DFT results

vdW-DF3-opt1 gives trigonal PbCdSnS3 in P3m1, #156 a bulk modulus of 67 GPa.